crystal, theory, remark, Γ_edge per path for hops along the step foot at 25 °C [s⁻¹], Γ_edge per path for hops along the step foot at 100 °C [s⁻¹], Γ_edge per path for hops along the step foot at 250 °C [s⁻¹], Γ_edge per path for hops along the step foot at 400 °C [s⁻¹]
single Mn adatom at a densely packed step edge of Au(100), transition-state theory on r2SCAN+rVV10, this method missed its lab check on barriers, 11000, 570000, 5.4e+07, 6.7e+08